Calculated properties

DFT (LDA) predicts that rhombohedral CdSnSb2 (space group R3m) has a volume of 33.4 Å³/atom.